Simulation summary

## rhombohedral ordered PdIn$_{0.75}$Al$_{0.25}$ (space group R3), Pd$_\text{Al}^{×}$ defect, vs. pure elements, 32 atoms/cell
GGA-PBEsol results
remark: doubtful
defect formation energy: 1.67 eV

## tetragonal SnSr$_{4}$P (space group P4/mmm), Sn$_\text{P}^{×}$ defect, vs. pure elements, 24 atoms/cell
r2SCAN+SOC results
remark: doubtful: it includes the strain energy of another functional's geometry
defect formation energy: 1.11 eV

## Nb5Mo4Al (space group P4/mmm), neutral H interstitial, 40-atom cell, from the pure elements
r²SCAN results
defect formation energy: -0.12 eV

## rhombohedral LaB$_{2}$C (space group R$\bar{3}$m), V$_\text{La}^{×}$ defect (3-fold site), vs. pure elements, 48 atoms/cell
r²SCAN results
defect formation energy: 5.07 eV